- amorphous HfO2 film surface with an areal OH density of 6.7/nm², reaction HfCl4 → HfCl3* + Cl* at a full inhibitor layer of 1,3-dimethylimidazol-2-ylidene (bound by IMe + H* → C5H9N2*; 0.8 per nm²), 1.19 nm² cell, gas at 10 Pa: transition-state theory on HSE06-D3(BJ)//r2SCAN+rVV10 (remark: not checked against measurements; from a constrained structure, not a true saddle; no saddle was found; one patch of a glass that a learned potential made; with estimated vibrations) log10 of forward reaction events per site per second at 250 °C, disregarding the reverse reaction 4.1
- amorphous Si3N4 with surface densities of 4.3 NH2 and 4.3 NH per nm², tetrakis(dimethylamido)hafnium adsorbed on a full inhibitor layer of (3-aminopropyl)triethoxysilane (bound by APTES → SiC9H22NO3* + H*; 1.7 per nm²), 1.16 nm² cell: HSE06-D3(BJ)//r2SCAN+rVV10 (remark: not checked against measurements; one patch of a glass that a learned potential made; the reference layer relaxed to a lower form; the slab has a lower form) adsorption energy of the intact molecule, negative when bound -0.85 eV
- amorphous SiO2 film surface with an areal OH density of 4.1/nm², bis(N,N'-diisopropylacetamidinato)manganese adsorbed on a full inhibitor layer of (dimethylamino)trimethylsilane (bound by SiMe3(NMe2) + H* → SiC3H9* + C2H7N; 2.8 per nm²), 1.45 nm² cell: r2SCAN+rVV10 (remark: not checked against measurements; one patch of a glass that a learned potential made; the slab has a lower form) adsorption energy of the intact molecule, negative when bound -0.86 eV
- wurtzite-type CoO(0001) surface with a bridging OH coverage of 5.7 nm⁻² (model of the native oxide of Co), reaction [C4H9O3P]H* + Hf(NMe2)4 → [C4H9O3P]Hf(NMe2)3* + HNMe2 (Hf(NMe2)4 = tetrakis(dimethylamido)hafnium) at a full inhibitor layer of butylphosphonic acid (bound by BuPO3H2 → PC4H10O3* + H*; 2.8 per nm²), 1.40 nm² cell, gas at 10 Pa: transition-state theory on rev-vdW-DF2//r2SCAN+rVV10 (remark: not checked against measurements; an upper limit; this method nearly closes the oxide's gap; with estimated vibrations) log10 of the fraction of impinging molecules that react at 250 °C 0.0
- TiN(100) (clean surface), reaction NiCp2 → C10H9Ni* + H* (by C-H scission, with the H going to the surface's N; NiCp2 = bis(cyclopentadienyl)nickel), 1.16 nm² cell: rev-vdW-DF2//r2SCAN+rVV10 (remark: r2SCAN+rVV10 missed its lab check on barriers; a higher saddle may lie on the way; a lower path may exist; the adsorbed molecule has a nearly broken bond) activation energy from the adsorbed state 1.50 eV
- 4H-SiC(0001), with one OH on each top Si atom, reaction O-H* + RuCp2 → O-Ru(C5H5)* + CpH (RuCp2 = bis(cyclopentadienyl)ruthenium), 0.98 nm² cell, gas at 10 Pa: transition-state theory on ωB97M-V//r2SCAN+rVV10 (remark: not checked against measurements; on the hexagonally stacked one of this polytype's two terraces) Arrhenius-form activation energy for release of the gaseous product from the surface at 250 °C 0.31 eV, 250 °C desorption rate constant of the gaseous product, as log10(k/s⁻¹) 12.5
- bare Cu(111), reaction Ru(tmm)(CO)3 → Ru(CO)3* + tmm* (Ru(tmm)(CO)3 = tricarbonyl(trimethylenemethane)ruthenium) at a full inhibitor layer of 2,2,6,6-tetramethyl-3,5-heptanedione (enol) (bound by Hthd → C11H19O2* + ½ H2; 1.3 per nm²), 1.48 nm² cell, gas at 10 Pa: transition-state theory on rev-vdW-DF2//r2SCAN+rVV10 (remark: not checked against measurements; a higher saddle may lie on the way; from a constrained structure, not a true saddle; the inhibitors move aside, over an unknown barrier; the top may be a constrained point on the way into the layer; with estimated vibrations) Arrhenius Ea of the reaction from the adsorbed state at 250 °C 0.53 eV, log10(k/s⁻¹) from the adsorbed state at 250 °C 7.9, log10 kr (reverse reaction, kr in s⁻¹) at 250 °C 2.1, log10 of forward reaction events per site per second at 250 °C, disregarding the reverse reaction -4.9
- bare W(110), TaCl5 adsorbed on a full inhibitor layer of butanethiol (bound by BuSH → C4H9S* + ½ H2; 6.1 per nm²), less one molecule per cell,, 1.48 nm² cell: optB88-vdW//r2SCAN+rVV10 (remark: not checked against measurements; it binds more strongly between the inhibitors; the adsorbed precursor is ionized, so this holds only at about one per cell; the reference layer relaxed to a lower form) adsorption energy of the intact molecule, negative when bound -1.12 eV
- bare (0001) face of ruthenium, reaction [C4H6O2]H* + RuO4 → [C4H6O2]ORuO2(OH)* at a full inhibitor layer of butanoic acid (bound by nPrCOOH → C4H7O2* + ½ H2; 6.3 per nm²), 1.57 nm² cell, gas at 10 Pa: transition-state theory on optB88-vdW//r2SCAN+rVV10 (remark: not checked against measurements; an unconfirmed saddle; the adsorbed precursor is ionized, so this holds only at about one per cell; with estimated vibrations) Arrhenius Ea of the reaction from the adsorbed state at 250 °C 1.35 eV, log10(k/s⁻¹) from the adsorbed state at 250 °C -2.1
- amorphous Al2O3 film surface with an areal OH density of 7.2/nm², MoO2Cl2 adsorbed on a full inhibitor layer of trimethoxy(phenyl)silane (bound by SiPh(OMe)3 + H* → SiC8H11O2* + CH4O; 1.8 per nm²), 1.11 nm² cell, gas at 10 Pa: transition-state theory on optB88-vdW//r2SCAN+rVV10 (remark: not checked against measurements; one patch of a glass that a learned potential made; the slab has a lower form; with estimated vibrations) log10 of the equilibrium fractional coverage by the intact molecule at 400 °C, ignoring reactions -8.5
- bare (111) face of rhodium, reaction Ru(EtCp)2 → C14H17Ru* + H* (by C-H scission; Ru(EtCp)2 = bis(ethylcyclopentadienyl)ruthenium) at a full inhibitor layer of aniline (bound by aniline → C6H6N* + ½ H2; 3.0 per nm²), less one molecule per cell,, 0.99 nm² cell, gas at 10 Pa: transition-state theory on optB88-vdW//r2SCAN+rVV10 (remark: not checked against measurements; assumes that the H is carried off; its electronic state is in doubt; r2SCAN+rVV10's magnetism here may be an artefact; with estimated vibrations) log10 of the net turnover frequency in s⁻¹ at 150 °C, neglecting competing reactions 4.2, log10 of the net turnover frequency in s⁻¹ at 250 °C, neglecting competing reactions 4.1, log10 of the net turnover frequency in s⁻¹ at 350 °C, neglecting competing reactions 4.0
- Cu2O(100) with 5.6 bridging OH per nm² (a model of copper's native oxide), carrying the product of O-H* + Ru(EtCp)(dmpd) → O-Ru(EtCp)* + Hdmpd, reaction Ru(EtCp)* + H2 → RuH(EtCp)* + H* (with that H on an atom that held the fragment), 1.43 nm² cell: r2SCAN+rVV10 (remark: the precursor's own reaction is doubtful) H–O separation at the saddle point for the bond that forms 1.57 Å, Ru–H separation at the saddle point for the bond that forms 1.79 Å, H-H distance at the transition state, for a bond that the reaction breaks 0.89 Å, lower bound on ν_imag of the transition state 403 cm-1, ΔZPE‡ relative to the separated reactants 0.10 eV
- (3 OH + 1 H2O) per 4 top Ga atoms on GaN(0001), reaction O-H* + MoF6 → O-MoF5* + HF, 1.05 nm² cell: optB88-vdW//r2SCAN+rVV10 (remark: r2SCAN+rVV10 missed its lab check on barriers; a higher saddle may lie on the way; the polar slab has an unscreened field; the slab has a lower form) ETS relative to the separated reactants -0.96 eV
- native oxide of molybdenum, modeled as amorphous MoO3 with 4.1 OH per nm², bis(ethylcyclopentadienyl)ruthenium adsorbed on a full inhibitor layer of ethanol (bound by EtOH + OH* → C2H5O* + H2O; 3.4 per nm²), less one molecule per cell,, 1.46 nm² cell: transition-state theory on r2SCAN+rVV10 (remark: not checked against measurements; one patch of a glass that a learned potential made; the adsorbed precursor is ionized, so this holds only at about one per cell; with estimated vibrations) Arrhenius activation energy for molecular desorption (250 °C) 1.13 eV, log10 of the frequency factor for molecular desorption in s⁻¹ at 250 °C 18.2, log10[k_des,mol (s⁻¹)] at 150 °C 4.8, log10[k_des,mol (s⁻¹)] at 250 °C 7.4, log10[k_des,mol (s⁻¹)] at 350 °C 9.1
- Ge(100)-(2×1) with H-Ge-Ge-H surface dimers (one H per dimer atom), MoCl5 adsorbed, 1.28 nm² cell, gas at 10 Pa: transition-state theory on HSE06-D3(BJ)//r2SCAN+rVV10 (remark: not checked against measurements; an electron probably moves on adsorption; its electronic state is in doubt) log10 of the equilibrium fractional coverage by the intact molecule at 250 °C, ignoring reactions -3.4
- bare cubic TaN(100), distorted, reaction C4H10O3P* + H2O → BuPO3H2 + OH* at a full inhibitor layer of butylphosphonic acid (bound by BuPO3H2 → PC4H10O3* + ½ H2; 5.2 per nm²), 1.54 nm² cell, gas at 10 Pa: transition-state theory on r2SCAN+rVV10 (remark: this method missed its lab check on layers' densities and losses; other bonds change too; the ideal slab's distortion is peculiar to this cell; the reference surface relaxed to a lower form) log10 kr (reverse reaction, kr in s⁻¹) at 250 °C 10.9